Within RPBE//rev-vdW-DF2, SiH2* on CsCl-structured RuSi(110), Ru/Si-terminated, precovered with 15.4 F nm⁻² (cell cross-section 0.97 nm^2) (remark: the same calculation in rev-vdW-DF2 missed its lab check on clean surfaces; the surface itself rearranges; the layer rearranges into a lower form than its reference; the search may have missed a lower arrangement of the layer; may include a further rebuilding of the surface; the layer is metastable) is found to have a reaction energy of formation from gaseous SiH4 and gaseous H2 of 0.87 eV and a change in adsorption energy relative to the clean surface (positive = weaker binding) of 1.27 eV.
CH2 on CH2CHCH2-precovered Mo(110) (2.7 CH2CHCH2/nm²) (cell cross-section 1.12 nm^2) was studied in optB88-vdW//rev-vdW-DF2 (remark: the same calculation in rev-vdW-DF2 missed its lab check on clean surfaces), where its reaction energy of formation from gaseous CH4 and gaseous H2 equals 0.22 eV and its change in adsorption energy relative to the clean surface (positive = weaker binding) equals -0.08 eV.